DFT results

As measured, Pb on BN (cubic) has a work of adhesion of 0.19 J/m² (973 K, liquid metal, in vacuum, contact angle). r2SCAN+rVV10 gives a Pb(111)/BN(0001) (layered boron nitride type) stack (remark: this method failed its lab check) a work of interfacial separation per unit area of 0.34 J/m2, an adhesion energy Wad (capped at twice the metal's surface energy) of 0.34 J/m2 and a Young–Dupré contact angle of 105 deg.
r2SCAN+rVV10 gives NbB2(0001) on SnO(001) a smallest cross-interface atomic separation of 2.76 Å and an interfacial dipole energy of 0.37 eV.
r2SCAN+rVV10 gives an In(101)/wolframite-type ZnWO4(010) stack a metal–substrate distance of 2.58 Å.
HSE06+SOC gives AlAs/GaAs0.9375P0.0625 on GaAs(001) a CBM of GaAs0.9375P0.0625 relative to AlAs of -0.048 eV, a VBM of AlAs relative to GaAs0.9375P0.0625 of -0.569 eV, a calculated band gap of AlAs of 1.971 eV and a calculated band gap of GaAs0.9375P0.0625 of 1.354 eV.
r2SCAN+rVV10 predicts that ZrSiO4(100) on BAs(111)B has an interface separation energy of 0.79 J/m2, a smallest cross-interface atomic separation of 1.35 Å and an interfacial dipole energy of -1.23 eV.
HSE06+SOC predicts that the AlP/In0.125Ga0.875As0.4375P0.5625 interface, (001) orientation, at the in-plane lattice constant of AlP has a CBM of In0.125Ga0.875As0.4375P0.5625 relative to AlP of 0.552 eV, a VBM of AlP relative to In0.125Ga0.875As0.4375P0.5625 of -0.991 eV, a calculated band gap of AlP of 2.250 eV and a calculated band gap of In0.125Ga0.875As0.4375P0.5625 of 1.810 eV.
r2SCAN+rVV10 gives MgB2(10-11) on TiW(100) [bcc (100)] an interface separation energy of 3.68 J/m2, a smallest cross-interface atomic separation of 2.22 Å and a contact potential Vc of -0.26 eV.
r2SCAN with HSE06 band edges gives a Mo3P/GaSb(110) Schottky junction (remark: this method failed its lab check) an n-type Schottky barrier of 0.39 eV and a p-type Schottky barrier of 0.15 eV.